First-principles data

According to DFT-r2SCAN, triclinic AgLiCdSiSe3S (space group P1) has a median optical excitation energy of 5.840 eV and an energy of mixing ΔE_mix (reference states: AgLiCdSiS4 and AgLiCdSiSe4, both in space group I-4) of 2.115 meV atom⁻¹.
At the DFT-HSE06 level, triclinic Rb2Al2Se3S (space group P1) shows a median optical excitation energy of 7.726 eV and an energy of mixing ΔE_mix (reference states: RbAlS2 and RbAlSe2, both in space group C2/c) of 1.518 meV atom⁻¹.